{"compound": "In-Ga-Zn oxide (amorphous, 3:1:1 metal atomic ratio)", "system": "O atom (bonded to 3 In; 3.13 Å from the defect) at an O vacancy holding one H (charge +1; as H on metal; the missing O was bonded to 3 In and 1 Ga; nearest metals Ga at 1.7 Å, In at 2.3 Å, In at 2.6 Å, In at 2.7 Å and In at 3.3 Å)", "method": "HSE06 on r2SCAN geometries", "remark": "such values missed their lab check; a learned potential made the glass", "¹⁷O C_Q [MHz]": 4.95}
{"compound": "cubic boron arsenide", "space_group": "F-43m, cubic", "system": "hydrogen incorporated on the arsenic sublattice", "method": "r2SCAN with HSE06 band edges", "remark": "a lower state may be missing", "zero-phonon line for hole capture in charge state -1 [eV]": 0.93, "reorganisation energy λ for hole capture by a centre of charge -1 [eV]": 0.08, "average phonon energy ⟨ħω⟩ for hole trapping at a defect of charge -1 [meV]": 65, "lower-bound estimate of the Huang–Rhys parameter S for hole trapping in charge state -1": 1.3, "classical energy barrier for hole capture by multiphonon emission at charge -1 [eV]": 2.20, "PL FWHM (300 K, hole capture, initial charge -1) [eV]": 0.19}
{"compound": "aqueous half-reaction [RuO(H2O)5]²⁺ + H⁺ + e⁻ ⇌ [Ru(OH)(H2O)5]²⁺", "method": "ωB97M-V/SMD//B3LYP-D4 with no outer waters", "remark": "this method missed its lab check; the method's mean absolute error on like measurements is 0.49 V", "standard half-cell reduction potential versus SHE [V]": 1.27}
{"compound": "He–Ru pair (neutral atoms, isolated)", "system": "lowest-energy electronic solution found, vs. two non-interacting atoms", "method": "scalar-relativistic ωB97M-V", "remark": "not checked against measurements", "pair potential V(r) at r = 0.3 Å [eV]": 788.9, "pair potential V(r) at r = 0.35 Å [eV]": 554.2, "pair potential V(r) at r = 0.4 Å [eV]": 393.9, "pair potential V(r) at r = 0.45 Å [eV]": 283.5, "pair potential V(r) at r = 0.5 Å [eV]": 206.9, "pair potential V(r) at r = 0.6 Å [eV]": 115.2}
{"compound": "wurtzite AlN", "space_group": "P63mc", "system": "interstitial Ti", "method": "DD-RSH-CAM", "remark": "a lower state may be missing; this method missed its lab check on levels", "zero-phonon line (ZPL) for electron capture at q = +3 [eV]": 3.63, "reorganization energy for electron capture by the q = +3 defect [eV]": 0.91, "average phonon energy ⟨ħω⟩ for electron trapping at a defect of charge +3 [meV]": 93, "HR factor S, lower limit (e⁻ capture, charge state +3)": 9.8, "classical nonradiative multiphonon (NMP) barrier for electron capture in charge state +3 [eV]": 2.06, "E_em (radiative e⁻ capture, initial charge +3) [eV]": 2.73}
{"compound": "monoclinic HfZrO4 (HZO)", "space_group": "Pc, monoclinic", "system": "oxygen monovacancy, at an O site coordinated by 2 Hf and 1 Zr (mean distance 2.11 Å), magnetic moment 0 μB in charge state +2 and 1 μB in charge state +1", "method": "DD-r2SCAN", "generalized coordinate change ΔQ, charge states +2/+1 [amu^½ Å]": 3.46, "maximum atomic displacement between charge states +2 and +1 [Å]": 0.20}
{"compound": "MnP-type NiSi", "space_group": "Pnma", "system": "Al on Si's site", "method": "RPBE", "remark": "not checked against measurements", "minimum principal component of the elastic dipole tensor (positive = expansive) [eV]": 1.4, "intermediate eigenvalue of the elastic dipole tensor (positive for lattice expansion) [eV]": 1.6, "largest principal value of the elastic dipole tensor (positive for lattice expansion) [eV]": 2.5}
{"compound": "freestanding anatase (I41/amd) TiO2 (100) slab with 8 cation layers", "system": "2×1 supercell, 2 H2O adsorbed on each surface per 72 Å² cell", "method": "one-shot HSE06 on r2SCAN+rVV10 orbitals and geometries", "remark": "not checked against measurements; sensitive to the arrangement of H", "IE shift vs. bare film (from bulk E_v, avg. of both faces) [eV]": -0.35}
{"compound": "α-cristobalite SiO2(101) surface with 4.9 single silanol groups per nm²", "system": "C atom (in C8H23HfN4; bonded to 3 H and C; one of 2 alike) of the adsorbed product of the step O-Hf(NEtMe)3* + Me2NNH2 → O-Hf(NEtMe)2(NHNMe2)* + HNEtMe (earlier: Hf(NEtMe)4 binds at O-H and loses NEtMe as HNEtMe), adsorbed at a surface density of 0.61 × 10¹⁴ per cm²", "method": "HSE06 ΔSCF on r2SCAN+rVV10 geometries", "remark": "its lab check passed, but had no case like this; the product may have lower forms", "C 1s binding energy (referenced to the vacuum level of the adsorbate-free surface, calibrated to one measured line) [eV]": 289.68}
{"compound": "a-InGaZnO4 model prepared by cooling at 270 K/ps", "system": "Ga atom (bonded to 4 O at 1.79 to 1.90 Å), pristine structure from quench run 3", "method": "r2SCAN with semicore states", "remark": "such values missed their lab check; a learned potential made the glass; the sign means little, as η is near 1", "⁷¹Ga quadrupolar coupling constant C_Q [MHz]": -18.7}
{"compound": "hexagonal Hf2PbC (hafnium lead carbide)", "space_group": "P63/mmc, hexagonal", "system": "orientation-averaged, single crystal, diffuse surface scattering (p = 0)", "method": "r2SCAN + a Boltzmann size-effect model", "remark": "not checked against measurements; its bulk resistivity comes from a calculation that missed its lab check", "295 K resistivity of a square nanowire, 5 nm × 5 nm cross-section [μΩ cm]": 69.0, "295 K resistivity of a square nanowire, 10 nm × 10 nm cross-section [μΩ cm]": 46.9, "295 K resistivity of a square nanowire, 20 nm × 20 nm cross-section [μΩ cm]": 35.8, "295 K resistivity of a square nanowire, 50 nm × 50 nm cross-section [μΩ cm]": 29.4}
{"compound": "cleavage of the Si–N bond by aqueous F⁻ in the Si(CH2SiH3)(OH)2-NHSiH3 cluster model of SiCN", "system": "1 M etchant, 3 more waters treated explicitly, associative channel", "method": "ωB97M-V/SMD//B3LYP-D4", "remark": "this method missed its lab check; ωB97M-V's Si-N barriers are far below those from measured etch rates", "gas-phase electronic energy component of the Gibbs free energy of activation at 25 °C [kJ mol⁻¹]": -67.3, "continuum solvation component of the Gibbs free energy barrier at 25 °C [kJ mol⁻¹]": 67.9, "contribution of the zero-point energy change to the free energy of activation at 25 °C [kJ mol⁻¹]": 11.6, "thermal enthalpy term in the activation free energy at 25 °C [kJ mol⁻¹]": -9.1, "entropic contribution (−TΔS‡) to the Gibbs free energy of activation at 25 °C [kJ mol⁻¹]": 77.4}